Simulation summary

## tetragonal Cs2PtH4 (P4_2/mnm, tetragonal)
DFT (r2SCAN) results
high-frequency dielectric constant ε∞: 2.81
ionic part of the relative permittivity: 2.94
optical index n: 1.68
birefringence: 0.018
below-gap reflectance: 0.064
electronic dipole polarizability: 15.2 Å³ per formula unit